First-principles data

Calculations on (111) cleavage of tantalum monocarbide [Fm-3m] with DFT (r2SCAN) (remark: this method missed its lab check; leaves out plastic flow and lattice trapping) yield a Griffith mode-I fracture toughness (lowest over the crack front's directions) of 1.93 MPa m^0.5 and a Griffith mode-I fracture toughness (highest over the crack front's directions) of 1.94 MPa m^0.5.
Calculations on the surface reaction H2O_ads → OH_ads + H_ads on tetragonal MoSi2(110) terminated by both Mo and Si atoms with rev-vdW-DF2 (remark: this method missed its lab check) yield an activation barrier from the adsorbed reactant of 0.98 eV and an energy of the transition state relative to the gas-phase reactant of 0.27 eV.
With r2SCAN+rVV10, we obtain for the reaction PH2* + H* → PH* + H2(g) (elimination from an adsorbed fragment; the group's H leaves with the other site's H, and its P atom bonds to that site) at two neighbouring atoms of a step's edge (Si-PH2 and Si-H) on otherwise hydrogen-terminated Si(001) 2x1 surface with non-rebonded SB-type steps (4.73 nm² supercell) a H-H distance at the transition state (a bond that the reaction forms) of 0.77 Å, a P-Si distance at the transition state (a bond that the reaction forms) of 4.67 Å, a P-H distance at the transition state (a bond that the reaction breaks) of 2.43 Å, a Si-H distance at the transition state (a bond that the reaction breaks) of 2.41 Å and a lower bound on the transition state's imaginary frequency of 123 cm-1.
With B3LYP-D4/C-PCM, we obtain for the first transition state in the aqueous cleavage of the Ti-N bond of Ti(OH)3-NHTi(OH)3 (a cluster model of the oxidised surface of a nitride of Ti) by H3PO4 (3 further explicit waters, etchant at 1 mol/L, a path on which the metal first binds the new group; at this point: Ti-O forms) a Ti-N distance (bond to the leaving group) of 2.062 Å, a magnitude of the imaginary frequency of 89 cm-1, a Ti-O distance (forming bond) of 3.204 Å and an angle between the forming bond and the bond to the leaving group of 69 degrees.
With HSE06 ΔSCF on r2SCAN geometries, we obtain for nitrogen incorporated on the oxygen sublattice adjacent to a vacancy on the oxygen sublattice in bixbyite indium(III) oxide [Ia-3] (charge +1, atom: N with 4 In at 2.10 to 2.23 Å, part of the defect) (remark: such values missed their lab check) a core-level N 1s binding-energy shift (relative to N on O's site at charge -1) of 1.38 eV.
Calculations on the gas-phase reaction La(vinyl)Cl2 → LaCl2 + vinyl with a collision-limit estimate on ωB97M-V//PBE0-D3(BJ) (remark: not checked against measurements) yield a log10 of an upper bound on the high-pressure rate constant in s⁻¹ (200 °C) of -19.9, a log10 of an upper bound on the high-pressure rate constant in s⁻¹ (300 °C) of -13.1 and a log10 of an upper bound on the high-pressure rate constant in s⁻¹ (400 °C) of -8.4.
Calculations on H_i in a-In-Ga-Zn-O (In:Ga:Zn = 5:1:6) (averaged across samples, E_F at the CBM, relative to half the H2 energy) with HISS (remark: a learned potential made the glass; the activation energy is too high, to judge by measurements) yield a lowest formation energy plus long-range migration barrier (charge +1) of 0.35 eV.
Calculations on Pt_i in amorphous Ta50Si20N30 (optimized from starting points in the largest free-volume pockets, avg. over sites) with DFT (r2SCAN) (remark: a learned potential made the glass) yield a Bader charge of Pt (at rest) of -1.61 e, a Bader volume of Pt (at rest) of 21.9 Å³, a magnetic moment of Pt (at rest) of 0.0 μB and a distance from Pt to its nearest atom (at rest) of 2.36 Å.
With DFT (PBEsol), we obtain for charge-compensated Ga-doped tetragonal Hf0.5Zr0.5O2 (P42/nmc) with Ga on 12.5% of cation sites and vacancies on 3.12% of O sites (film constrained in plane to the (111) net of the polar phase, biaxially strained by 0%, own lowest-energy orientation, alloy modeled by one Hf14Zr14Ga4O62 SQS) (remark: the same calculation in r2SCAN+rVV10 missed its lab check; the tetragonal cell is distorted, and is tetragonal only on average; linear only in small fields) a mean static permittivity (at fixed strain) of 29.2, a static permittivity normal to the film (at fixed strain, with its fourfold axis at about 55° to the film's normal) of 28.0, a lowest principal static permittivity (at fixed strain) of 23.0, a middle principal static permittivity (at fixed strain) of 31.4 and a highest principal static permittivity (at fixed strain) of 33.2.
Calculations on normal In-O bond near the interface of a-Al2O3 on a-InGaZnO4 (2.0 Å into the amorphous InGaZnO4 from interface 1, total charge 0, reaction: In-O + NH3 → In-NH2 + H-O) with RPBE (remark: one path at one site in one model; the bonds that change differ from those named; an end point may not be fully relaxed; more than one step, with one saddle converged; the path dips below its end; not checked against measurements) yield a reverse barrier of 0.61 eV.
With ωB97X-D3(BJ), we obtain for gaseous AsOBr2⁻ (singlet, anion of: dibromooxoarsenic) a zero-point energy of 0.120 eV.
Calculations on an In atom (bonded to 5 O; 3.93 Å from the defect) at an O vacancy holding one H (charge -1; as H on metal; the missing O was bonded to 1 In, 1 Ga and 1 Zn; nearest metals Ga at 1.4 Å, In at 1.8 Å, Zn at 2.2 Å, In at 3.2 Å and Zn at 3.3 Å) in amorphous In-Ga-Zn oxide (In:Ga:Zn = 4:2:3) with LAK on r2SCAN geometries (remark: such values missed their lab check, which had only other elements; a learned potential made the glass; it may ionize in a larger cell; metals trap two of the electrons, and in HSE06 such forms are almost never as stable as charge +1) yield a quadrupole coupling C_Q of ¹¹⁵In of -243 MHz.
Calculations on the reaction COOH* → CO2* + H* on Mo(111) with r2SCAN+rVV10//rev-vdW-DF2 (remark: the same calculation in rev-vdW-DF2 missed its lab check) yield an activation barrier from the adsorbed reactant of 0.52 eV.
Calculations on the gas-phase dissociative electron attachment e⁻ + Hmmp → mmp + H⁻ (parent molecule: 1-methoxy-2-methyl-2-propanol, mmp: 1-methoxy-2-methyl-2-propoxyl radical) with ωB97M-V//ωB97X-D3(BJ) (remark: not checked against measurements) yield a thermochemical threshold energy at 0 K of 3.73 eV.
Calculations on antipolar orthorhombic (Pbca) ZrO2 co-doped with 3.12 cat.% Lu and 3.12 cat.% Nb (no applied stress, one SQS realization with cell contents Zr30LuNbO64) with r2SCAN+rVV10 (remark: not checked against measurements) yield a calculated band gap (counting any defect levels) of 3.62 eV.
With DFT (r2SCAN), we obtain for an O atom (bonded to 1 Ga and 3 Zn at 1.89 to 2.07 Å) in amorphous oxide with a metal composition of In:Ga:Zn = 1:1:2 (non-defective cell, melt-quench realization 5) (remark: such values missed their lab check; a learned potential made the glass) a quadrupole coupling C_Q of ¹⁷O of -2.88 MHz and a field-gradient asymmetry η of 0.50.
Calculations on the reaction [C5H7O2]* + Hf(MeCp)2Me2 → Me* + [C5H7O2]Hf(MeCp)2Me (Hf(MeCp)2Me2 = dimethylbis(methylcyclopentadienyl)hafnium) at a full inhibitor layer of acetylacetone (enol) (bound by Hacac + NH2* → C5H7O2* + NH3; 3.4 per nm²), less one molecule per cell, on amorphous Si3N4 with 4.3 NH2 and 4.3 NH per 100 Å² of surface (1.16 nm² supercell, gas pressure 10 Pa) with transition-state theory on rev-vdW-DF2//r2SCAN+rVV10 (remark: not checked against measurements; from a constrained structure, not a true saddle; its edge-sharing tetrahedra may be unusually reactive; one patch of a glass that a learned potential made; the slab has a lower form; with estimated vibrations) yield a log10 of the rate constant of the reaction from the adsorbed state in s⁻¹ (250 °C) of -28.1.
With PBE0-D3(BJ)/SMD//B3LYP-D4 with no outer waters, we obtain for the aqueous conversion of [Zr(H2NSO3)(OH)3(H2O)3] (capped octahedral, singlet, ligand bound by 1 sulfuryl O) to [Zr(H2NSO3)(OH)3(H2O)2] (octahedral, singlet, ligand bound by 1 sulfuryl O) (balanced by liquid water; ligand, in any protonation state: sulfamate) (remark: not checked against measurements) a standard Gibbs energy change at 25 °C of -21.2 kJ/mol.
Calculations on the Kr–Xe pair (neutral atoms, isolated) (zero of energy at infinitely separated atoms, lowest electronic state obtained) with scalar-relativistic Hartree-Fock (remark: the same calculation in r2SCAN missed its lab check on noble gases' repulsion below 80 eV) yield an interaction energy (0.3 Å apart) of 11302.4 eV, an interaction energy (0.35 Å apart) of 7737.9 eV, an interaction energy (0.4 Å apart) of 5342.2 eV, an interaction energy (0.45 Å apart) of 3799.9 eV, an interaction energy (0.5 Å apart) of 2800.8 eV and an interaction energy (0.6 Å apart) of 1637.3 eV.
Calculations on gaseous ZrCl2I (name: dichloroiodozirconium) with ωB97M-V//ωB97X-D3(BJ) (remark: not checked against measurements; spin-contaminated; probably a little low, as the bonds to iodine come out too short) yield a vertical electron affinity of 1.38 eV.
With scalar-relativistic r2SCAN, we obtain for the Si–Ir pair (neutral atoms, isolated) (μ < 0 if Ir is δ−, lowest-energy electronic solution found) a dipole moment (2 Å apart) of -0.19 D.
With one-shot HSE06 on r2SCAN+rVV10 orbitals and geometries, we obtain for a vacuum-separated ZrO2 (001) slab containing 3 cation layers and constructed from the monoclinic structure (space group P21/c) (without adsorbed species) (remark: not checked against measurements; it may have no barrier to the lower form; only metastable) a surface energy (mean of both faces) of 1.68 J/m² and an energy relative to the bulk monoclinic (P21/c) phase of 936.5 meV per cation.
Calculations on the formation of [Al(C3H6NO3)(H2O)4]²⁺ and 2 H2O from [Al(H2O)6]³⁺ and C3H6NO3⁻ in aqueous solution (ligand, in any protonation state: L-serinate) with PBE0-D3(BJ)/SMD//B3LYP-D4 with 12 explicit outer waters (remark: the same calculation in ωB97M-V/SMD missed its lab check; the method's mean absolute error on like measurements is 2.2 log units) yield a log10 of the binding constant at 25 °C of 8.5.
With r2SCAN+rVV10 + spin-orbit coupling, we obtain for Cl on Bi's site in free-standing monolayer BiOCl (remark: one charge is never the lowest in HSE06 (negative U); such values missed their lab check) a transition level above valence band (0/-1) of 1.40 eV, a transition level below conduction band (0/-1) of 1.45 eV and a transition level relative to the vacuum level (0/-1) of -6.34 eV.